Calculated properties

1. fergusonite YNbO4 (C2/c), La substituting for Nb, 1 in 4: PBEsol substitution energy E_sub 3.80 eV